Crystal  Case  Theory  Remark  Binding energy Eb of the hafnium 4f7/2 level with respect to the vacuum level of the surface without adsorbates (calibrated to one measured line) [eV]
hydroxylated monoclinic HfO2(001) surface (7.6 bridging OH/nm²)  surface Hf atom (bonded to 6 O, and to N of the adsorbate; 0.9 Å below the adsorbate-free surface's top heavy atom) beside the adsorbed product of the step O-H* + Hf(NMe2)4 → O-Hf(NMe2)3* + HNMe2, coverage = 0.95/nm2  r2SCAN ΔSCF on r2SCAN+rVV10 geometries  its lab check passed, but had no case like this; its calibration, in a metal, may not carry over; the product may have lower forms; less sure for a transition metal in a compound  21.34